Simulation summary

Task: estimate the PBEsol result for the (100) surface of CuAl6 (space group C2/m) (11.2 Å film).
Answer: vacuum work function 4.21 eV

Q: What does PBE+D3(BJ) give for a two-dimensional crystal of WMoSe$_4$ (space group Pm, No. 6) (4 monolayers)?
A: The cleaving energy is 0.58 J/m².

Q: What does EAM (force field) give for Co$_3$Cu (space group P$\bar{6}$m2, No. 187)?
A: The bulk modulus B$_0$ is 164 GPa.

Task: estimate the WC result for a (111)-oriented surface of purple plague (AuAl$_2$) (film thickness 6.9 Å).
Answer: density of states within about 0.2 eV of the Fermi energy 0.580 states/eV per atom

Q: What does r²SCAN give for a neutral Sr monovacancy in SrMn$_2$O$_4$ (space group C2/c, No. 15) (calculated in a cell of 28 atoms)?
A: The total magnetic moment per cell is 0.000 μ_B and the highest spin magnetic moment among all atomic sites is 3.095 μ_B.

Task: estimate the r²SCAN result for Ti$_2$Ta$_2$NbVC$_6$ (space group Amm2, No. 38).
Answer: calculated density 8.833 g/cm3, average nearest-neighbor distance 2.143 Å, lattice parameter a 4.388 Å, lattice parameter b 4.389 Å, unit-cell edge length c 13.15 Å and average bond length from Nb to its 6 closest atoms 2.198 Å

Task: estimate the B3LYP result for HfZrO4 (space group P-4m2).
Answer: calculated bandgap 6.20 eV

Task: estimate the PET-MAD-S 1.6 (machine-learned potential) result for the (11-20) surface of SnGeSeTe (space group R3m) (8.3 Å film).
Answer: surface formation energy 0.28 J/m²